Computed values

As measured, Co (Fm-3m) has a saturation moment per atom of 1.7 μB (fcc, bulk phase value). DFT-r2SCAN predicts that face-centered cubic cobalt metal has a magnetic moment of 1.83 μB/atom.

r²SCAN+D3(BJ)-ATM predicts that a sheet of WVS4 (space group C2/m) (4 layers) has an electron work function of 6.02 eV.